Simulation summary

At the rev-vdW-DF2 level, CH2C(C)CH2* + O* -> CH2C(C)CH* + OH* on Ru (10-15) shows a r(C···H) of the scissile bond in the transition structure of 1.50 angstrom, a forming H-O bond distance at the TS of 1.17 angstrom, a modulus of the imaginary harmonic frequency of the transition structure on a rigid slab of 1360 1/cm, a net Bader charge on the adsorbate in the activated complex of -1.46 e and a zero-point vibrational energy correction to the forward reaction barrier of -0.17 eV.
According to rev-vdW-DF2, cyclo[CH2CH2CH2CH2CHCH]* + * → cyclo[CH2CH2CH2CHCHCH]* + H* over Mo(110) has a r(C···H) of the scissile bond in the transition structure of 1.55 angstrom, a modulus of the imaginary harmonic frequency of the transition structure on a rigid slab of 923 1/cm, a net Bader charge on the adsorbate in the activated complex of -0.89 e and a zero-point vibrational energy correction to the forward reaction barrier of -0.14 eV.
According to rev-vdW-DF2, the dissociation of adsorbed CH2CCHCH into adsorbed CHCHCCH and H on Rh(111) has a r(C···H) of the scissile bond in the transition structure of 1.55 angstrom, a modulus of the imaginary harmonic frequency of the transition structure on a rigid slab of 820 1/cm, a net Bader charge on the adsorbate in the activated complex of -0.43 e and a zero-point vibrational energy correction to the forward reaction barrier of -0.13 eV.